First-principles data

HISS run on monoclinic HfO2, C_i defect, total magnetization (μB): 1 for q = +1, 0 for q = 0 (remark: the host also self-traps holes; from an extrapolated curve; such barriers missed their lab check, and real ones can be far lower) finished: hole capture barrier E_b (classical, CCD, initial charge state q = 0) = 1.92 eV